Simulation summary

Q: What does rev-vdW-DF2 give for AuGaTeSe (P4mm) (same cell size and shape as AuInTeSe)?
A: The density of electronic states g(E) within roughly 0.2 eV on either side of the Fermi level is 0.448 states/eV per atom.

Q: What does OFR2 give for YSc2Ge4 (Immm) (same cell size and shape as YSc2Si4)?
A: The density of electronic states g(E) within roughly 0.2 eV on either side of the Fermi level is 0.305 states/eV per atom.

Q: What does LDA give for Rb2NbI6 (Fm-3m)?
A: The density of electronic states g(E) within roughly 0.2 eV on either side of the Fermi level is 1.014 states/eV per atom.

Q: What does OFR2 give for Sc2PtAl4Pb2 (I4/mmm)?
A: The density of electronic states g(E) within roughly 0.2 eV on either side of the Fermi level is 0.384 states/eV per atom.